Simulation summary

Q: What does the study of a defect in HSE06 (on r2SCAN's structures) give for F_O in Sr2VO4Br (Pbcm, No. 57)?
A: The impurity donor depth below the bottom of the conduction band with the HSE06 hybrid functional is 2.19 eV and the HSE06 energy separation between the deepest defect level and the nearest band edge is 2.19 eV.

Q: What does the study of a defect in HSE06 (on r2SCAN's structures) give for Mg_Li in Li2Sc2B2TeO10 (P21/c, No. 14)?
A: The impurity donor depth below the bottom of the conduction band with the HSE06 hybrid functional is 1.54 eV, the HSE06 defect acceptor level above the VBM is 3.78 eV and the HSE06 energy separation between the deepest defect level and the nearest band edge is 1.54 eV.

Q: What does a hydrogen-like model (on r2SCAN's band mass) give for F_O in Ra2NdTaO6 (Fm-3m, No. 225) (remark: a hydrogen-like estimate; 4f levels left out)?
A: The impurity donor depth below the bottom of the conduction band with the HSE06 hybrid functional is 0.00 eV and the HSE06 energy separation between the deepest defect level and the nearest band edge is 0.00 eV.

Task: estimate the a hydrogen-like model (on r2SCAN's band mass) result for F_O in Hg3SbO4(BO3) (Pna21, No. 33) (remark: a hydrogen-like estimate).
Answer: impurity donor depth below the bottom of the conduction band with the HSE06 hybrid functional 0.02 eV and HSE06 energy separation between the deepest defect level and the nearest band edge 0.02 eV